Crystal, Symmetry, System, Theory, Result
InAlN2, R3m, -1.5% biaxial strain in the (10-10) plane, r2SCAN, a 3.319 Å; c-axis lattice parameter 16.18 Å; D_calc 5.557 g cm⁻³; mean nearest-neighbour (NN) spacing 1.934 Å; min. In–1NN distance 2.089 Å; longest In–neighbour distance in the first coordination sphere 2.159 Å
AsTeCl, C2/m, -, rVV10, a 13.83 Å; b lattice parameter 3.969 Å; c-axis lattice parameter 6.801 Å; D_calc 4.688 g cm⁻³; mean nearest-neighbour (NN) spacing 2.786 Å; Te–neighbour distance averaged over the 3 closest atoms 2.796 Å